Simulation summary

ωB97M-V/SMD//B3LYP-D4 run on the fourth transition state in the aqueous cleavage of the Si-O bond of SiF3-OHf(OH)3 (a cluster model of a silicate of Hf) by water (helped by H3PO4), 3 further explicit waters, etchant at 1 mol/L, associative path; at this point: H transfer finished: Si–O(leaving group) Wiberg bond index = 0.41, partial charge on the central Si from IAO population analysis = 1.94 e, IAO charge on the leaving O = -0.79 e
ωB97M-V/SMD//B3LYP-D4 run on second intermediate in the aqueous cleavage of the Si-O bond of SiF3-OZr(OH)3 (a cluster model of a silicate of Zr) by water (helped by H3PO4), 3 further explicit waters, etchant at 1 mol/L, associative path; at this point: adduct finished: Si–O(leaving group) Wiberg bond index = 0.58, partial charge on the central Si from IAO population analysis = 2.02 e, IAO charge on the leaving O = -0.81 e
ωB97M-V/SMD//B3LYP-D4 run on intermediate in the aqueous cleavage of the Si-O bond of Si(OH)3-OSi(CH3)3 (a cluster model of a silylated oxide or low-k film) by acid hydrolysis with H3O⁺, 3 further explicit waters, etchant at 1 mol/L, associative path; at this point: adduct finished: Si–O(leaving group) Wiberg bond index = 0.44, partial charge on the central Si from IAO population analysis = 1.89 e, IAO charge on the leaving O = -0.82 e
ωB97M-V/SMD//B3LYP-D4 run on second transition state in the aqueous cleavage of the Si-O bond of Si(OH)3-OSi(NH2)3 (a cluster model of silicon oxynitride) by acid hydrolysis with H3O⁺, 3 further explicit waters, etchant at 1 mol/L, associative path; at this point: Si-O breaks finished: Si–O(leaving group) Wiberg bond index = 0.12, partial charge on the central Si from IAO population analysis = 1.93 e, IAO charge on the leaving O = -1.09 e
ωB97M-V/SMD//B3LYP-D4 run on first transition state in the aqueous cleavage of the Si-O bond of Si(OH)3-OAs(OH)2 (a cluster model of arsenic-doped oxide) by two HF, 3 further explicit waters, etchant at 1 mol/L, its parts already together, associative path; at this point: Si-F forms finished: Si–O(leaving group) Wiberg bond index = 0.66, partial charge on the central Si from IAO population analysis = 1.90 e, IAO charge on the leaving O = -0.96 e, Wiberg bond order of the Si–F bond being formed = 0.22
ωB97M-V/SMD//B3LYP-D4 run on intermediate in the aqueous cleavage of the Si-O bond of Si(OH)3-OH by OH⁻ with N(CH3)4⁺, 3 further explicit waters, etchant at 1 mol/L, its parts already together, associative path; at this point: adduct finished: Si–O(leaving group) Wiberg bond index = 0.55, partial charge on the central Si from IAO population analysis = 1.85 e, IAO charge on the leaving O = -0.91 e
ωB97M-V/SMD//B3LYP-D4 run on the second transition state in the aqueous cleavage of the Si-O bond of Si(OH)2F-OSi(OH)3 (a cluster model of SiO2) by water, no further explicit waters, etchant at 1 mol/L, associative path; at this point: Si-O breaks and H transfer finished: Si–O(leaving group) Wiberg bond index = 0.12, partial charge on the central Si from IAO population analysis = 2.00 e, IAO charge on the leaving O = -1.11 e
ωB97M-V/SMD//B3LYP-D4 run on second TS of H3PO4-promoted hydrolytic Si–O bond scission in aqueous SiH(GeH3)2-OH (a molecular model of SiGe), 3 further explicit waters, etchant at 1 mol/L, associative path; at this point: Si-O breaks and H transfer finished: Si–O(leaving group) Wiberg bond index = 0.23, partial charge on the central Si from IAO population analysis = 0.67 e, IAO charge on the leaving O = -0.74 e
ωB97M-V/SMD//B3LYP-D4 run on second transition state in the aqueous cleavage of the Si-O bond of SiF-O at a bridgehead of the cage Si(OSiH2O)3SiH (a cluster model of SiO2) by H3PO4, 3 further explicit waters, etchant at 1 mol/L, associative path; at this point: Si-O breaks and H transfer finished: Si–O(leaving group) Wiberg bond index = 0.41, partial charge on the central Si from IAO population analysis = 1.92 e, IAO charge on the leaving O = -0.92 e
ωB97M-V/SMD//B3LYP-D4 run on second transition state in the aqueous cleavage of the Si-O bond of Si(NH2)2(OH)-OSiH3 (a cluster model of silicon oxynitride) by HF with H3PO4, 3 further explicit waters, etchant at 1 mol/L, its parts already together, associative path; at this point: H transfer finished: Si–O(leaving group) Wiberg bond index = 0.71, partial charge on the central Si from IAO population analysis = 1.88 e, IAO charge on the leaving O = -1.02 e
ωB97M-V/SMD//B3LYP-D4 run on intermediate in the aqueous cleavage of the Si-O bond of SiH3-OH by acid hydrolysis with H3O⁺, 3 further explicit waters, etchant at 1 mol/L, associative path; at this point: adduct finished: Si–O(leaving group) Wiberg bond index = 0.24, partial charge on the central Si from IAO population analysis = 1.00 e, IAO charge on the leaving O = -0.71 e
ωB97M-V/SMD//B3LYP-D4 run on second intermediate in the aqueous cleavage of the Si-O bond of Si(OH)2F-OH by HF with H3PO4, 3 further explicit waters, etchant at 1 mol/L, its parts already together, associative path; at this point: adduct finished: Si–O(leaving group) Wiberg bond index = 0.67, partial charge on the central Si from IAO population analysis = 1.98 e, IAO charge on the leaving O = -0.86 e
ωB97M-V/SMD//B3LYP-D4 run on SiO2 cluster model Si(OH)2F-OSi(OH)3 in the intermediate state of its Si–O bond-breaking reaction with F⁻ in water, 6 further explicit waters, etchant at 1 mol/L, associative path; at this point: adduct finished: Si–O(leaving group) Wiberg bond index = 0.66, partial charge on the central Si from IAO population analysis = 1.94 e, IAO charge on the leaving O = -1.03 e
ωB97M-V/SMD//B3LYP-D4 run on TS2 (Si–O hydrolysis by H2O, SiO2 model cluster Si(OH)2F-OSiH3, aqueous phase), 1 further explicit water, in pure water, associative path; at this point: 2 H transfers finished: Si–O(leaving group) Wiberg bond index = 0.52, partial charge on the central Si from IAO population analysis = 1.92 e, IAO charge on the leaving O = -1.02 e
ωB97M-V/SMD//B3LYP-D4 run on first transition state in the aqueous cleavage of the Si-O bond of Si(OH)3-OGe(OH)3 (a cluster model of SiGe's oxide) by OH⁻ with N(CH3)4⁺, 3 further explicit waters, etchant at 1 mol/L, its parts already together, associative path; at this point: Si-O forms and H transfer finished: Si–O(leaving group) Wiberg bond index = 0.68, partial charge on the central Si from IAO population analysis = 1.86 e, IAO charge on the leaving O = -0.99 e, Wiberg bond order of the Si–O bond being formed = 0.43
ωB97M-V/SMD//B3LYP-D4 run on second intermediate in the aqueous cleavage of the Si-O bond of SiF3-OSiH3 (a cluster model of SiO2) by acetic acid, 3 further explicit waters, etchant at 1 mol/L, associative path; at this point: adduct finished: Si–O(leaving group) Wiberg bond index = 0.54, partial charge on the central Si from IAO population analysis = 1.95 e, IAO charge on the leaving O = -0.99 e
ωB97M-V/SMD//B3LYP-D4 run on first transition state for breaking the Si-O bond of Si(CH3)(OH)2-OSiH3 (SiCOH low-k cluster model) with OH⁻ in aqueous solution, 1 further explicit water, etchant at 1 mol/L, associative path; at this point: Si-O forms and H transfer finished: Si–O(leaving group) Wiberg bond index = 0.61, partial charge on the central Si from IAO population analysis = 1.79 e, IAO charge on the leaving O = -1.04 e, Wiberg bond order of the Si–O bond being formed = 0.23
ωB97M-V/SMD//B3LYP-D4 run on first transition state for hydrolysis of the Si-O bond of the SiO2 cluster model SiF3-OSi(OH)3 in aqueous solution, 2 further explicit waters, in pure water, associative path; at this point: Si-O forms finished: Si–O(leaving group) Wiberg bond index = 0.76, partial charge on the central Si from IAO population analysis = 2.08 e, IAO charge on the leaving O = -1.03 e, Wiberg bond order of the Si–O bond being formed = 0.25
ωB97M-V/SMD//B3LYP-D4 run on sixth intermediate in the aqueous cleavage of the Si-O bond of Si(NH2)2(OH)-OSiH3 (a cluster model of silicon oxynitride) by HF with HCl, 3 further explicit waters, etchant at 1 mol/L, its parts already together, associative path; at this point: adduct finished: Si–O(leaving group) Wiberg bond index = 0.37, partial charge on the central Si from IAO population analysis = 1.84 e, IAO charge on the leaving O = -0.85 e, new-bond Si–F Wiberg index = 0.49
ωB97M-V/SMD//B3LYP-D4 run on second transition state (TS2) in the mechanism by which H3PO4 cleaves the Si–O bond of Si(OSiH3)F2-OSiH3 (a cluster representing SiO2) in water, 4 further explicit waters, etchant at 1 mol/L, associative path; at this point: H transfer finished: Si–O(leaving group) Wiberg bond index = 0.47, partial charge on the central Si from IAO population analysis = 1.97 e, IAO charge on the leaving O = -0.90 e
ωB97M-V/SMD//B3LYP-D4 run on the first transition state in the aqueous cleavage of the Si-O bond of Si(CH3)2-O in the ring Si(CH3)2O(SiH2O)2 (a cluster model of a low-k organosilicate) by HF2⁻, 3 further explicit waters, etchant at 1 mol/L, associative path; at this point: Si-F forms finished: Si–O(leaving group) Wiberg bond index = 0.56, partial charge on the central Si from IAO population analysis = 1.68 e, IAO charge on the leaving O = -0.98 e, Wiberg bond order of the Si–F bond being formed = 0.14
ωB97M-V/SMD//B3LYP-D4 run on first intermediate in the cleavage of the Si–O bond of the SiO2 cluster model SiF3-OSiH3 by HF2⁻ in water, 6 further explicit waters, etchant at 1 mol/L, associative path; at this point: adduct finished: Si–O(leaving group) Wiberg bond index = 0.71, partial charge on the central Si from IAO population analysis = 2.04 e, IAO charge on the leaving O = -1.02 e
ωB97M-V/SMD//B3LYP-D4 run on second transition state in the aqueous cleavage of the Si-O bond of Si-OH at a corner of the cube Si8O12, whose other corners bear H (a cluster model of SiO2) by H3PO4, 3 further explicit waters, etchant at 1 mol/L, associative path; at this point: 3 H transfers (remark: a structure keeps a stray imaginary mode; the vibrations don't confirm a saddle) finished: Si–O(leaving group) Wiberg bond index = 0.58, partial charge on the central Si from IAO population analysis = 1.90 e, IAO charge on the leaving O = -0.73 e
ωB97M-V/SMD//B3LYP-D4 run on third transition state in the aqueous cleavage of the Si-O bond of Si(CH2OH)(OH)2-OSiH3 (a cluster model of a low-k film or a silane's monolayer) by HF, 3 further explicit waters, etchant at 1 mol/L, associative path; at this point: Si-O breaks finished: Si–O(leaving group) Wiberg bond index = 0.25, partial charge on the central Si from IAO population analysis = 1.82 e, IAO charge on the leaving O = -0.86 e
ωB97M-V/SMD//B3LYP-D4 run on TS1 structure for attack of HF on Si(OH)2F-OSi(OH)3 (a molecular model of SiO2) leading to Si–O cleavage in water, 6 further explicit waters, etchant at 1 mol/L, associative path; at this point: Si-F forms finished: Si–O(leaving group) Wiberg bond index = 0.70, partial charge on the central Si from IAO population analysis = 1.97 e, IAO charge on the leaving O = -1.02 e, Wiberg bond order of the Si–F bond being formed = 0.20
ωB97M-V/SMD//B3LYP-D4 run on second intermediate in the aqueous cleavage of the Si-O bond of Si(OH)2F-OSi(OH)3 (a cluster model of SiO2) by water (helped by HF), 3 further explicit waters, etchant at 1 mol/L, associative path; at this point: adduct finished: Si–O(leaving group) Wiberg bond index = 0.38, partial charge on the central Si from IAO population analysis = 1.94 e, IAO charge on the leaving O = -0.86 e
ωB97M-V/SMD//B3LYP-D4 run on third transition state in the aqueous cleavage of the Si-O bond of Si(NH2)2(OH)-OSiH3 (a cluster model of silicon oxynitride) by water (helped by NH3), 3 further explicit waters, etchant at 1 mol/L, associative path; at this point: 2 H transfers finished: Si–O(leaving group) Wiberg bond index = 0.66, partial charge on the central Si from IAO population analysis = 1.82 e, IAO charge on the leaving O = -1.02 e
ωB97M-V/SMD//B3LYP-D4 run on first transition state in the aqueous cleavage of the Si-O bond of Si(C6H5)(OH)2-OSiH3 (a cluster model of a low-k film or a silane's monolayer) by water (helped by H3PO4), 3 further explicit waters, etchant at 1 mol/L, associative path; at this point: Si-O forms finished: Si–O(leaving group) Wiberg bond index = 0.61, partial charge on the central Si from IAO population analysis = 1.78 e, IAO charge on the leaving O = -0.99 e, Wiberg bond order of the Si–O bond being formed = 0.21
ωB97M-V/SMD//B3LYP-D4 run on the first transition state in the aqueous cleavage of the Si-O bond of Si(CH3)2(OH)-OSi(OH)3 (a cluster model of a low-k organosilicate) by HF with HCl, 3 further explicit waters, etchant at 1 mol/L, its parts already together, associative path; at this point: Si-F forms and 2 H transfers finished: Si–O(leaving group) Wiberg bond index = 0.72, partial charge on the central Si from IAO population analysis = 1.69 e, IAO charge on the leaving O = -1.00 e, Wiberg bond order of the Si–F bond being formed = 0.22